Computed values

Within r²SCAN+rVV10, a surface O atom (bonded to Si, and to Hf of the adsorbate; 0.2 Å below the adsorbate-free surface's top heavy atom) beside reacted HfI4 (inserted into a surface Si-O bond) on dried amorphous SiO2 substrate with exposed, strained silicon sites and 1.4 × 10¹⁴ free OH groups per cm² (adsorption density 0.69 nm⁻²) (remark: one small patch, and a learned potential made the glass; the surface is metastable, as it has a lower form; other products may be lower) is found to have a bond length O-Si of 1.63 Å and a bond length O-Hf (to the adsorbate) of 1.94 Å.